Compound & Symmetry & System & Method & CBM depth below vacuum [eV] \\
\hline
CaMnF6 & Fm-3m & (001) surface, 4.0 Å film & HSE06 & 5.52 \\